Computed values

1. antipolar orthorhombic HfO$_{2}$: HSE06@PBE calculated E$_{g}$^dir 5.853 eV; vs measured: HfO2 (phase not stated): smallest direct gap = 5.9 eV
2. Si$_{7}$C$_{6}$Ge in R3m, 4 GPa: rev-vdW-DF2 atomic volume 11.6 Å³ per atom
3. AlGe$_{2}$TaO$_{6}$ in Fm$\bar{3}$m: DFT (LDA) directionally averaged hole effective mass (harmonic mean) 0.409 m₀
4. BaScNiF$_{7}$ in C2/c: PBE+U ΔE$_{f}$ -3.64 eV/atom
5. orthorhombic ordered InSe0.125S0.125Te0.75 in Cmm2, +2% [001] uniaxial strain: PBE0 calculated band gap 1.19 eV
6. LaYRu6Sn4 in P6/mmm: DFT-PBEsol ΔE$_{f}$ -0.13 eV/atom
7. Mg$_{2}$CdZn$_{2}$Te$_{5}$ in Imm2, under biaxial strain of -1.5% in the (010) plane: DFT (r2SCAN) lattice parameter a 4.401 Å, unit-cell parameter b 4.530 Å, unit-cell edge length c 31.45 Å, crystallographic density D$_{x}$ 4.926 g cm⁻³, nearest-neighbor distance averaged over all atoms 2.713 Å, distance from tellurium to the closest atom in its first coordination shell 2.647 Å
8. V$_{5}$CN$_{4}$ in I4/m: PET-OMat-S (machine-learned potential) G$_{Hill}$ 143.9 GPa, Young's modulus E in the Hill approximation 371.6 GPa, elastic stiffness constant C$_{11}$ 474.6 GPa, elastic stiffness constant C$_{12}$ 236.2 GPa, elastic stiffness constant C$_{13}$ 156.9 GPa, elastic stiffness constant C$_{33}$ 616.0 GPa